Computed values

[vdW-DF-C09] rhombohedral LaNiCu₂ in R3m, neutral Cu-site vacancy (6-fold site), calculated in a cell of 32 atoms: density of states N(E) averaged over approximately EF ± 0.4 eV = 0.625 states/eV per atom
[GGA-PBEsol] tetragonal MnFe₂ZnN in P4/mmm: density of states N(E) averaged over approximately EF ± 0.4 eV = 0.878 states/eV per atom, spin polarization near the Fermi level = -14.28 %, GH = 119.0 GPa, VRH-averaged elastic modulus E = 304.3 GPa, elastic modulus C11 = 404.2 GPa, elastic modulus C12 = 124.4 GPa
[HSE] cubic NiAl₁₂ in Im3̄: density of states N(E) averaged over approximately EF ± 0.4 eV = 0.343 states/eV per atom
[MS-B86bl] rhombohedral CaTi₄O₈ in R3̄m, N atom occupying an O lattice site (site 2 of 2), 12.5% N doping: density of states N(E) averaged over approximately EF ± 0.4 eV = 0.392 states/eV per atom
[OFR2] orthorhombic MgZnSn in Cmc2₁ (remark: doubtful): density of states N(E) averaged over approximately EF ± 0.4 eV = 0.242 states/eV per atom
[HSE] tetragonal Ti₂FeRh₅B₂ in P4/mbm, neutral Ti-site vacancy, calculated in a cell of 40 atoms: density of states N(E) averaged over approximately EF ± 0.4 eV = 0.229 states/eV per atom, maximum local spin moment = 3.728 Bohr magnetons
[vdW-DF-C09] monoclinic Ti₃Zr₂C₂N₃ in C2/m, Hf atom occupying a Zr lattice site, 16.7% Hf doping: density of states N(E) averaged over approximately EF ± 0.4 eV = 0.319 states/eV per atom
[HISS] trigonal diplatinum silicide in P31m: density of states N(E) averaged over approximately EF ± 0.4 eV = 0.149 states/eV per atom
[r²SCAN] tetragonal Zr₂RhNiCu₂In₂ in P4̄m2, neutral Zr-site vacancy, calculated in a cell of 32 atoms: density of states N(E) averaged over approximately EF ± 0.4 eV = 0.590 states/eV per atom
[r²SCAN] monoclinic Ba₂LaZrO₆ in C2/m: density of states N(E) averaged over approximately EF ± 0.4 eV = 0.904 states/eV per atom
[GGA-PBEsol] Zr5NbC5 in C2/m: density of states N(E) averaged over approximately EF ± 0.4 eV = 0.333 states/eV per atom, GH = 148.0 GPa, VRH-averaged elastic modulus E = 362.2 GPa, Poisson's ratio νH in the Hill approximation = 0.224, aggregate compressional wave velocity VP = 7.805 km/s, vt (polycrystal) = 4.656 km/s
[HSE] rhombohedral Ba₄N₂F in R3̄m, As atom occupying a N lattice site, 1 out of 8: density of states N(E) averaged over approximately EF ± 0.4 eV = 0.203 states/eV per atom
[r2SCAN+SOC] tetragonal Zr₂Cu₂Zn in P4/mbm, In atom occupying a Zn lattice site, 1 out of 6: density of states N(E) averaged over approximately EF ± 0.4 eV = 0.789 states/eV per atom
[MVS] triclinic Zr₂Ti₂Se₅Te₃ in P1: density of states N(E) averaged over approximately EF ± 0.4 eV = 0.325 states/eV per atom
[rVV10] monoclinic HfTa₂WC₄ in Cm: density of states N(E) averaged over approximately EF ± 0.4 eV = 0.322 states/eV per atom
[optB86b-vdW] tetragonal La₂Pd₄Ge₃As in P4mm: density of states N(E) averaged over approximately EF ± 0.4 eV = 0.523 states/eV per atom
[r²SCAN] orthorhombic LaPdSi₂ in Cmcm: density of states N(E) averaged over approximately EF ± 0.4 eV = 0.371 states/eV per atom
[HSE12s] orthorhombic IrCoZn₆ in Pmm2: density of states N(E) averaged over approximately EF ± 0.4 eV = 0.322 states/eV per atom
[HSE12s] hexagonal TiMo₃Te₈ in P6̄m2: density of states N(E) averaged over approximately EF ± 0.4 eV = 0.121 states/eV per atom
[BLYP] rhombohedral Ti₃W₃Al₂ in R32: density of states N(E) averaged over approximately EF ± 0.4 eV = 1.074 states/eV per atom
[PBEsol+SOC] hexagonal magnesium diboride, Nb atom occupying a Mg lattice site, 12.5% Nb doping: density of states N(E) averaged over approximately EF ± 0.4 eV = 0.279 states/eV per atom
[TM] orthorhombic Ta₄CdRh₁₁ in Amm2, two solute atoms near each other: density of states N(E) averaged over approximately EF ± 0.4 eV = 0.550 states/eV per atom
[HSE] 211 MAX phase Ta₂AlC, Sb atom occupying a Ta lattice site, 1 out of 16: density of states N(E) averaged over approximately EF ± 0.4 eV = 0.283 states/eV per atom
[HSE] cubic UGa₃ in Pm3̄m: density of states N(E) averaged over approximately EF ± 0.4 eV = 0.337 states/eV per atom, maximum local spin moment = 2.318 Bohr magnetons; vs experiment: ordered moment 0.72 μB (Cu3Au type, for U, 4.2 K, neutron diffraction)
[WC] TaGe2 in P6222: density of states N(E) averaged over approximately EF ± 0.4 eV = 0.327 states/eV per atom
[GGA-PBEsol] cubic Ba₃InO in Pm3̄m, N atom occupying an O lattice site, 12.5% N doping: density of states N(E) averaged over approximately EF ± 0.4 eV = 0.775 states/eV per atom
[r2SCAN+rVV10] Cr3TeSe8 in P-3m1: density of states N(E) averaged over approximately EF ± 0.4 eV = 0.456 states/eV per atom, spin polarization near the Fermi level = 25.48 %, maximum local spin moment = 2.961 Bohr magnetons
[vdW-DF-cx] orthorhombic Zr₃AlN in Cmcm: density of states N(E) averaged over approximately EF ± 0.4 eV = 0.622 states/eV per atom
[r²SCAN] α-chromium, Co substitutional, 6.25% Co doping: density of states N(E) averaged over approximately EF ± 0.4 eV = 0.794 states/eV per atom, spin polarization near the Fermi level = 2.76 %, M_tot per cell = 2.288 Bohr magnetons, maximum local spin moment = 1.648 Bohr magnetons
[GFN1-xTB (tight binding)] monoclinic SnGe₁₃C₂ in Cm, neutral Ge-site vacancy (site 10 of 13), calculated in a cell of 48 atoms: density of states N(E) averaged over approximately EF ± 0.4 eV = 0.219 states/eV per atom
[GGA-PBEsol] Ir6NiGa5 in Immm: density of states N(E) averaged over approximately EF ± 0.4 eV = 0.477 states/eV per atom, spin polarization near the Fermi level = -18.32 %, GH = 82.86 GPa, VRH-averaged elastic modulus E = 224.2 GPa, maximum local spin moment = 0.493 Bohr magnetons, Poisson's ratio νH in the Hill approximation = 0.353
[mBEEF] Ti3VN2 in Imma: density of states N(E) averaged over approximately EF ± 0.4 eV = 0.578 states/eV per atom